- an isolated pair of neutral Ca and Pd atoms, lowest electronic state found: scalar-relativistic r2SCAN ε_HOMO(R = 1.2 Å) -3.45 eV, ε_HOMO(R = 1.3 Å) -3.41 eV, ε_HOMO(R = 1.4 Å) -3.45 eV, ε_HOMO(R = 1.5 Å) -3.52 eV, ε_HOMO(R = 1.6 Å) -3.62 eV, ε_HOMO(R = 1.8 Å) -3.81 eV
- bare TiN(100) surface, reaction [C6H6N]* + Ru(PhEt)(Et-chd) → [C6H6N]Ru(PhEt)* + Et-chd (Ru(PhEt)(Et-chd) = (1-ethyl-1,4-cyclohexadiene)(ethylbenzene)ruthenium) at a full inhibitor layer of aniline (bound by aniline → C6H6N* + ½ H2; 4.5 per nm²), less one molecule per cell,, 1.78 nm² surface unit cell: optB88-vdW//r2SCAN+rVV10 (remark: not checked against measurements) ΔE_r for forming the adsorbed products from the non-interacting reactants 0.32 eV, reaction energy from the separated reactants to the separated products 1.10 eV
- [TaO(C₃H₇NO₂)(OH)₃(H₂O)](aq), octahedral, singlet, ligand bound by 1 carboxyl O, protonated at amine N; ligand, in any protonation state: L-alaninate: ωB97M-V/SMD//B3LYP-D4 with 12 explicit outer waters total outer-water charge (IAO) -0.01 e
- isolated W adatom on Cl-terminated Si(100)-(2×1) (one Cl per dimer atom): r2SCAN+rVV10 (remark: this method missed its lab check on barriers; a lower route may have been missed; the adatom is metastable, as it's lower once it enters or rearranges the surface; it may sink or react before it hops; it lies within the top layers, so is no ordinary adatom) activation energy for adatom hopping along the easiest direction 1.474 eV
- gas-phase EI fragmentation pathway InH₂(NH₃) + e⁻ → InH(NH₃) + H⁺ + 2e⁻: r2SCAN-D4//ωB97X-D3(BJ) (remark: not checked against measurements) 0 K thermochemical threshold energy 15.37 eV
- non-crystalline Si₃N₄ with 4.3 surface NH₂ and 4.3 surface NH per square nanometer, MoCl5 adsorbed on a full inhibitor layer of acetylacetone (enol) (bound by Hacac + NH2* → C5H7O2* + NH3; 3.4 per nm²), less one molecule per cell,, 1.16 nm² surface unit cell: HSE06-D3(BJ)//r2SCAN+rVV10 (remark: not checked against measurements; one patch of a glass that a learned potential made; the slab has a lower form) molecular E_ads, negative for exothermic adsorption -1.41 eV
- the gas-phase reaction RhI3 → RhI2 + I: PBE0-D3(BJ) (remark: not checked against measurements; a ground state's spin is unsure) molar reaction enthalpy at 298 K 161.8 kJ mol⁻¹, Δ_rS(298 K, 1 bar) 130 J/(mol K)
- additional O atom in a-Ta₅₀N₃₂O₁₈, ensemble average over cells, no zero-point contribution: RPBE on rescaled r2SCAN geometries (remark: not checked against measurements; a learned potential made the glass) solution energy per atom at the most stable site relative to triplet O₂ gas -3.51 eV
- OH-terminated α-cristobalite SiO₂(101) bearing 4.9 single Si–OH groups per square nanometer, Hf atom (in C2H8AlHfO3; bonded to 3 O, and to 2 O of the surface) of the adsorbed product of the step Hf-O-H* + AlMe3 → Hf-O-AlMe2* + CH4 (earlier: HfCl4 binds at O-H and loses Cl as HCl, then H2O replaces the grafted group's Cl with OH, releasing HCl (three times)), coverage = 0.61/nm2: r2SCAN on r2SCAN+rVV10 geometries (remark: the product may have lower forms) Bader charge on Hf in the ground state 2.61 e, final-state partial charge on Hf from Bader analysis, including the charge of the core hole 2.77 e, gain in QTAIM electron population of the adsorbate due to the core hole (exaggerates the charge transfer) 0.33
- Os₂B₃ (osmium boride) (P6₃/mmc), cell and coordinates from the r²SCAN meta-GGA: LAK G/A (ballistic) across (0001) 0.274 ×10¹⁵ S/m², G/A (ballistic) across (101̄0) 0.479 ×10¹⁵ S/m², G/A (ballistic) across (112̄0) 0.511 ×10¹⁵ S/m², G/A (ballistic) across (101̄1) 0.478 ×10¹⁵ S/m²
- ZnO (zinc oxide), Cd substitutional on Zn (Cd_Zn), defect conc. 1E20/cm³, charge 0: HSE06 (partly with r2SCAN force constants) + T-matrix and Boltzmann transport (remark: the same calculation in r2SCAN missed its lab check) mean phonon-defect scattering rate τ⁻¹ at 1.5 THz from the force-constant perturbation V_K alone 0.86 ns⁻¹, mean phonon-defect scattering rate τ⁻¹ at 2 THz from the force-constant perturbation V_K alone 3.7 ns⁻¹, mean phonon-defect scattering rate τ⁻¹ at 3 THz from the force-constant perturbation V_K alone 33 ns⁻¹, mean phonon-defect scattering rate τ⁻¹ at 4 THz from the force-constant perturbation V_K alone 16 ns⁻¹
- NH-covered Al-terminated Al₃Ta(110), 1.4 nm² surface supercell: optB88-vdW//rev-vdW-DF2 (remark: not checked against measurements; lies above a mixture of thinner and denser layers in rev-vdW-DF2) mean reaction energy per adsorbate for forming the adlayer from NH₃(g) and H₂(g), at 6.5 nm⁻² -0.77 eV
- TS1 (Al(OH)F(H₂O)-OAl(OH)₂(H₂O) + H₃PO₄, Al–O cleavage, Al₂O₃ cluster model, aq.), 3 further explicit waters, etchant at 1 mol/L, a path on which the metal first binds the new group; at this point: Al-O forms: ωB97M-V/SMD//B3LYP-D4 Wiberg index of the scissile Al–O bond to the leaving group 0.43, charge of the central Al in Knizia's intrinsic atomic orbital scheme 1.58 e, IAO charge on the leaving O -0.89 e, WBI(Al–O, forming) 0.19
- gas-phase ion-pair formation e⁻ + Mo(NtBu)Me → Mo(NtBu)⁺ + CH3⁻ + e⁻: ωB97M-V//ωB97X-D3(BJ) (remark: not checked against measurements) 0 K thermochemical threshold energy 8.79 eV
- RuO₄* → RuO₃* + O* on Ru(101̄5) with 8.9 × 10¹⁴ O atoms/cm² present beforehand, 1.35 nm² surface supercell: rev-vdW-DF2 (remark: this method missed its lab check on clean surfaces' barriers; the layer rearranges into a higher form than its reference, and a lower one may exist; the barrier may be too high, as the path starts above the reactants' lowest state; the search may have missed a lower arrangement of the layer; the saddle is mainly another motion than the bond's breaking) activation energy (E_a) relative to the adsorbed reactant state 0.62 eV
- isolated neutral Au–Au diatomic system, lowest state found, classical two-body scattering using the repulsive portion of V(R), COM collision energy: scalar-relativistic MP2 (remark: not checked against measurements) momentum-transfer cross section at 100 eV 5.94 Å², momentum-transfer cross section at 300 eV 3.98 Å²